GGA-PBEsol gives KNa₂VO₄ (space group I4̄2m, no. 121) a Hill-averaged shear modulus G_H of 18.75 GPa, a VRH-averaged elastic modulus E of 49.21 GPa, a c11 of 102.4 GPa, a c12 of 21.91 GPa and a c13 of 34.61 GPa. r²SCAN gives InMnVH6 (space group P312) (remark: doubtful: the cell isn't fully relaxed) a Hill-averaged shear modulus G_H of 16.09 GPa, a VRH-averaged elastic modulus E of 40.95 GPa, a c11 of 58.33 GPa, a c12 of 17.82 GPa, a c13 of 19.05 GPa and a c33 of 43.67 GPa. PET-MAD-S 1.6 (machine-learned potential) gives Sc₄Bi₂AsTe (space group Cmmm, no. 65) a Hill-averaged shear modulus G_H of 38.68 GPa, a VRH-averaged elastic modulus E of 96.70 GPa, a maximum phonon frequency at Γ (simulation cell) of 235.5 cm⁻¹, an alloy formation enthalpy from the Cmmm parent compounds Sc₄Bi₃Te and Sc₄As₃Te of 9.415 meV/atom, a Hill-averaged Poisson ratio of 0.250 and an aggregate compressional wave velocity V_P of 4.196 km s⁻¹. PET-OMAD-S (machine-learned potential) gives Sr₄BaS₅ (space group I4/mmm, no. 139) a Hill-averaged shear modulus G_H of 29.90 GPa, a VRH-averaged elastic modulus E of 74.60 GPa, a c11 of 86.80 GPa, a c12 of 43.54 GPa, a c13 of 17.46 GPa and a c33 of 112.8 GPa. MACE-MPA-0 (machine-learned potential) predicts that Pd3PtSi2 (space group I-42d) has a Hill-averaged shear modulus G_H of 46.65 GPa, a VRH-averaged elastic modulus E of 126.8 GPa, a maximum phonon frequency at Γ (simulation cell) of 361.4 cm⁻¹, a Hill-averaged Poisson ratio of 0.359, an aggregate compressional wave velocity V_P of 4.593 km s⁻¹ and an aggregate shear-wave velocity V_S of 2.151 km s⁻¹. PET-OMAD-S (machine-learned potential) gives V₂MoRu (space group P4/mmm, no. 123) a Hill-averaged shear modulus G_H of 104.2 GPa, a VRH-averaged elastic modulus E of 272.9 GPa, a c11 of 375.8 GPa, a c12 of 187.4 GPa, a c13 of 153.1 GPa and a c33 of 404.3 GPa. Stillinger-Weber (force field) predicts that HgZn₇S₆Te₂ (space group P3m1, no. 156) has a Hill-averaged shear modulus G_H of 34.67 GPa, a VRH-averaged elastic modulus E of 93.36 GPa, a c11 of 175.7 GPa, a c12 of 90.40 GPa, a c13 of 67.42 GPa and a c33 of 129.3 GPa. PET-OMat-S (machine-learned potential) gives Na₂LiNbS₄ (space group P4̄2m, no. 111) a Hill-averaged shear modulus G_H of 4.32 GPa, a VRH-averaged elastic modulus E of 11.29 GPa, a c11 of 25.59 GPa, a c12 of 2.24 GPa, a c13 of 1.99 GPa and a c33 of 24.77 GPa. PET-OMat-S (machine-learned potential) predicts that MgZn₂HgTe₄ (space group Pm, no. 6) has a Hill-averaged shear modulus G_H of 15.95 GPa, a VRH-averaged elastic modulus E of 41.77 GPa, a Hill-averaged Poisson ratio of 0.309, an aggregate compressional wave velocity V_P of 3.234 km s⁻¹, an aggregate shear-wave velocity V_S of 1.699 km s⁻¹ and an elastic-constant Debye temperature T_D of 177.2 K. MACE-MPA-0 (machine-learned potential) predicts that SrMo2Si2C (space group P4/mmm) has a Hill-averaged shear modulus G_H of 69.32 GPa, a VRH-averaged elastic modulus E of 177.8 GPa, a c11 of 280.5 GPa, a c12 of 121.8 GPa, a c13 of 65.60 GPa and a c33 of 197.1 GPa. HSE predicts that Ba₃CaSi₈ (space group R32, no. 155) has a Hill-averaged shear modulus G_H of 38.43 GPa, a VRH-averaged elastic modulus E of 94.99 GPa, a maximum phonon frequency at Γ (simulation cell) of 410.3 cm⁻¹, an alloy formation enthalpy from the P4332 parent compounds BaSi₂ and CaSi₂ of 2.634 meV/atom, a Hill-averaged Poisson ratio of 0.236 and an aggregate compressional wave velocity V_P of 5.367 km s⁻¹. r²SCAN predicts that HgPbSe (space group P3m1, no. 156) has a Hill-averaged shear modulus G_H of 8.24 GPa, a VRH-averaged elastic modulus E of 21.83 GPa, a c11 of 45.84 GPa, a c12 of 20.15 GPa and a c13 of 15.58 GPa. PET-OMat-S (machine-learned potential) predicts that Zr₅Ga (space group Cmmm, no. 65) has a Hill-averaged shear modulus G_H of 28.50 GPa, a VRH-averaged elastic modulus E of 76.87 GPa, a Hill-averaged Poisson ratio of 0.349, an aggregate compressional wave velocity V_P of 4.265 km s⁻¹, an aggregate shear-wave velocity V_S of 2.056 km s⁻¹ and an elastic-constant Debye temperature T_D of 247.1 K. MACE-MPA-0+D3(BJ) (machine-learned potential) predicts that Al₂Cl₂IBr₃ (space group P1, no. 1) has a Hill-averaged shear modulus G_H of 9.51 GPa, a VRH-averaged elastic modulus E of 24.19 GPa, a maximum phonon frequency at Γ (simulation cell) of 391.0 cm⁻¹, an alloy formation enthalpy from the P1 parent compounds AlClBr₂ and AlClI₂ of 4.946 meV/atom and a Hill-averaged Poisson ratio of 0.272. rVV10 gives Ca2O2BrCl (space group C2/m) a Hill-averaged shear modulus G_H of 11.81 GPa, a VRH-averaged elastic modulus E of 31.42 GPa, a maximum phonon frequency at Γ (simulation cell) of 809.1 cm⁻¹, an alloy formation enthalpy from the C2/m parent compounds CaOCl and CaOBr of -0.743 meV/atom and a Hill-averaged Poisson ratio of 0.331. MACE-MPA-0 (machine-learned potential) predicts that Ca2P2O7 (space group C2/m) has a Hill-averaged shear modulus G_H of 44.10 GPa, a VRH-averaged elastic modulus E of 113.4 GPa, a Hill-averaged Poisson ratio of 0.286, an aggregate compressional wave velocity V_P of 7.190 km s⁻¹, an aggregate shear-wave velocity V_S of 3.937 km s⁻¹ and an elastic-constant Debye temperature T_D of 549.1 K.